Simulation summary

## tetragonal Ti4Ru5Al in P4/mmm
hybrid DFT (HSE06) results
remark: doubtful: it includes the strain energy of another functional's geometry
formation energy: -1.03 eV per atom

## rhombohedral Bi2AsSe in R-3m, (11-20) face, 10.2 Å film
HISS results
remark: doubtful: it includes the strain energy of another functional's geometry
surface energy: 0.19 J m⁻²

## monoclinic Zn5SSe3Te in Cm, neutral Te on the Se site (TeSe) (site 2 of 3), 30-atom cell
hybrid DFT (HSE06) results
computed widest gap in the density of states around EF: 1.456 eV
computed energy gap between occupied and unoccupied states: 1.456 eV

## monoclinic Cr2Si2O7 in C2/m, substitutional Sn on the Cr site (SnCr), 1 in 6
hybrid DFT (HSE06) results
remark: not the ground state
computed widest gap in the density of states around EF: 1.561 eV
computed energy gap between occupied and unoccupied states: 1.235 eV
M_tot per cell: 14 Bohr magnetons
maximum atom-resolved spin moment: 2.614 Bohr magnetons